Simulation summary

orthorhombic MgCr2O5 (space group Cmcm), same cell size and shape as MgV2O5 by HISS => magnetization M 0.50 μB/atom
ZnHg3SeTe3 (space group R3m) by PBEsol (remark: without LO-TO splitting) => top zone-centre optical mode 181 1/cm
tetragonal Pt5Ni (space group P4/mmm) by HISS (remark: doubtful) => magnetization M 0.62 μB/atom
W2CuRuIr2Rh2 (space group C222) by r2SCAN => electronic density of states near the Fermi level (within about 0.4 eV) 0.601 states/eV per atom, frequency of the highest optical mode at Γ in the computed cell 234.1 1/cm, enthalpy of mixing ΔH_mix from the I-4m2 end members WCuIrRh and WRuIrRh 21.09 meV per atom